ωB97M-V/SMD//B3LYP-D4 gives the second transition state in the aqueous cleavage of the Si-As bond of Si(OH)3-AsH2 (a cluster model of arsenic-doped silicon) by F⁻ (3 further explicit waters, etchant at 1 mol/L, associative path; at this point: Si-As breaks) a Si-As Wiberg bond order (bond to the leaving group) of 0.33, an intrinsic atomic orbital charge on the central Si of 1.86 e and an intrinsic atomic orbital charge on the leaving As of -0.58 e.